Calculated properties

Q: What does PBEsol give for rhombohedral hafnium boride (Hf2B) [No. 160]?
A: The lowest optical phonon at the zone centre (negative if imaginary) is 39.99 cm⁻¹.